- BaScO$_2$I (No. 15): DFT (PBEsol) theoretical widest gap near the Fermi level 2.951 eV, theoretical gap between filled and empty levels 2.951 eV